Simulation summary

compound  symmetry  theory  computed Eg [eV]
MgHfN2  R-3m  DFT-r2SCAN  1.58